Calculated properties

We ran r2SCAN+rVV10 on C$_5$H$_7$N$_5$O$_6$ (#2) and found that its mean Bader charge (C) is 1.23 e, its mean Bader charge (H) is 0.54 e, its mean Bader charge (O) is -0.91 e and its mean Bader charge (N) is -0.90 e.
When Cu$_2$Y$_2$Se (#166) is calculated with r2SCAN meta-GGA, the mean Bader charge (Y) is 1.74 e, the mean Bader charge (Cu) is -0.97 e and the mean Bader charge (Se) is -1.55 e.